Task: estimate the HSE06 ΔSCF on r²SCAN geometries result for a vacancy–H defect pair (V_W–H_i) in 2H-WSe2 (2H polytype, at the measured lattice, charge -1, atom: Se with 2 W at 2.48 Å, 2.6 Å from the defect) (remark: such values missed their lab check, which had only other elements; the ground state's spin is unsure).
Answer: Se 3d core-level binding energy shift from the defect-free crystal -1.38 eV